PBEsol run on fully dehydroxylated α-quartz SiO₂(0001) (siloxane-terminated), band of the rock of CH3 bonded to N (mixed with the antisymmetric deformation of CH3 bonded to N; the highest in wavenumber of 4 such; one mode per cell) at the reacting site after the step SiMe3(NMe2) → SiMe3* + NMe2*, in-plane cell area of 1.4 nm² (remark: such values missed their lab check in r2SCAN+rVV10; the product may have lower forms) finished: harmonic frequency ω = 1264 cm-1
RPBE run on 2H-molybdenum disulfide, F_S–N_S, 2H polytype, at the measured lattice, charge -1, Cs symmetry, local vibrational mode: the 3rd highest of 5 finished: harmonic frequency ω = 543 cm-1
r²SCAN+rVV10 run on hydroxylated monoclinic HfO2(001), with 7.6 bridging OH per nm², band of the bend of OH bonded to two Hf (the highest in wavenumber of 3 such; 3 modes per cell) at the reacting site before the step O-H* + MoO2Cl2 → O-MoO2Cl* + HCl, 1.1 nm² cell (remark: such values missed their lab check in r2SCAN+rVV10) finished: harmonic band position averaged over modes with intensities as weights = 1104 cm-1, harmonic wavenumber with deuterium substituted for hydrogen = 800 cm-1
HSE06 at r²SCAN's lattice run on 4H-SiC (P63mc), O on C's site next to O on C's site, 4H polytype, charge -1, C1 symmetry, local vibrational mode: the only one found about its light atoms, in a phonon gap (remark: its lab check passed, but had no case like this) finished: harmonic frequency ω = 688 cm-1
r²SCAN run on wurtzite gallium nitride, Li_Ga–Sc_Ga, charge -2, Cs symmetry, local vibrational mode: the 4th highest of 9, in a phonon gap (remark: its lab check passed, but had no case like this) finished: harmonic frequency ω = 519 cm-1
rev-vdW-DF2 run on β-phase Si₃N₄ (0001) surface with areal densities of 6.0 NH₂/nm² and 6.0 NH/nm², band of the antisymmetric N-H stretch of NH2 bonded to Si (one mode per cell) at the reacting site before the step N-H* + N-HfCl3* → (N)2HfCl2* + HCl (earlier: HfCl4 binds at N-H and loses Cl as HCl), in-plane cell area of 1.5 nm² (remark: such values missed their lab check in r2SCAN+rVV10) finished: harmonic frequency ω = 3526 cm-1
rev-vdW-DF2 run on uncovered AlN(101̄0), band of the rock of CH3 bonded to N (mixed with the antisymmetric N-C stretch of CH3 bonded to N; the lower in wavenumber of 2 such; 12 modes per cell) at the reacting site after the step Hf(NMe2)4 → Hf(NMe2)3* + NMe2*, in-plane cell area of 0.9 nm² (remark: the product may have lower forms) finished: harmonic band position averaged over modes with intensities as weights = 1089 cm-1
rev-vdW-DF2 run on adsorbate-free Ir(111), band of the antisymmetric C-H stretch of CH2 bonded to C and Zn (mixed with the antisymmetric C-H stretch of CH3 bonded to C; one mode per cell) at the reacting site after the step ZnEt2 → ZnEt* + Et*, in-plane cell area of 1.0 nm² (remark: such values missed their lab check in r2SCAN+rVV10; the product may have lower forms) finished: harmonic frequency ω = 2999 cm-1
rev-vdW-DF2 run on amorphous InGaZnO4 with 6.9 OH per nm², band of the umbrella of CH3 bonded to Si (2 modes per cell) at the reacting site after the step O-H* + O-SiMe2(NMe2)* → (O)2SiMe2* + HNMe2 (earlier: SiMe2(NMe2)2 binds at O-H and loses NMe2 as HNMe2), 1.2 nm² cell (remark: such values missed their lab check in r2SCAN+rVV10; one small patch, and a learned potential made the glass; the product may have lower forms) finished: harmonic band position averaged over modes with intensities as weights = 1218 cm-1
r²SCAN+rVV10 run on adsorbate-free W(110), gain peak (mostly the antisymmetric C-H stretch of CH3 bonded to Si) in the infrared difference spectrum (after less before, reacting groups only, field normal to the surface, 20 cm-1 line width) of the step SiMe3(NMe2) → SiMe3* + NMe2*, in-plane cell area of 1.1 nm² (remark: such values missed their lab check in r2SCAN+rVV10; the product may have lower forms) finished: harmonic frequency ω = 3082 cm-1
PBEsol run on hydroxylated α-Al₂O₃(0001) (15.3 bridging OH/nm²), band of the Al-O stretch of OH bonded to two Al and Ru (one mode per cell) at the reacting site after the step O-H* + RuCp2 → O-Ru(C5H5)* + CpH, in-plane cell area of 1.4 nm² (remark: such values missed their lab check in r2SCAN+rVV10; the product may have lower forms; less sure, as it couples to atoms that were held) finished: harmonic frequency ω = 645 cm-1
rev-vdW-DF2 run on OH-terminated Si(111) (one OH per surface Si atom), band of the rock of CH3 bonded to Si (the 3rd highest in wavenumber of 3 such; one mode per cell) at the reacting site after the step O-H* + SiMe3(NMe2) → O-SiMe3* + HNMe2, in-plane cell area of 1.2 nm² (remark: an idealized termination; the product may have lower forms) finished: harmonic frequency ω = 669 cm-1
r²SCAN+rVV10 run on adsorbate-free Ru(0001), band of the skeletal bend at CH bonded to two C and N (mixed with the rock of CH3 bonded to C; the 2nd highest in wavenumber of 3 such; one mode per cell) at the reacting site after the step SiH3(NiPr2) → SiH3* + NiPr2*, in-plane cell area of 1.0 nm² (remark: such values missed their lab check in r2SCAN+rVV10; the product may have lower forms) finished: harmonic frequency ω = 364 cm-1, harmonic wavenumber with deuterium substituted for hydrogen = 308 cm-1
RPBE at r²SCAN's lattice run on zinc-blende ZnSe (#216), Al_Zn–N_Se, charge 0, C3v symmetry, local vibrational mode: the highest of 4, shared by the defect's Al and N finished: harmonic wavenumber for a supercell of 64 lattice sites with single-k-point sampling = 677 cm-1
r²SCAN+rVV10 run on bare Rh(111), gain peak (mostly the C-H stretch of CH3 bonded to N; the lower in wavenumber of 2 such) in the infrared difference spectrum (after less before, reacting groups only, field normal to the surface, 20 cm-1 line width) of the step SiMe3(NMe2) → SiMe3* + NMe2*, 1.0 nm² cell (remark: such values missed their lab check in r2SCAN+rVV10; the product may have lower forms) finished: harmonic frequency ω = 2831 cm-1
PBEsol at r²SCAN's lattice run on monoclinic gallium oxide, Li_Ga–Si_Ga, charge +1, at a 4-fold site of Ga, C1 symmetry, local vibrational mode: the 3rd highest of 3, mainly a stretch of O-Si (remark: its lab check passed, but had no case like this; may lie within the host's longitudinal optical band) finished: harmonic frequency ω = 814 cm-1
r²SCAN+rVV10 run on (2×1)-reconstructed Ge(100) surface with each dimer capped by one SH and one H and all SH on the same side of the row, band of the bend of SH bonded to Ge (the higher in wavenumber of 2 such; one mode per cell) at the reacting site before the step S-H* + SiMe3(NMe2) → S-SiMe3* + HNMe2, in-plane cell area of 1.3 nm² finished: harmonic frequency ω = 735 cm-1, harmonic wavenumber with deuterium substituted for hydrogen = 534 cm-1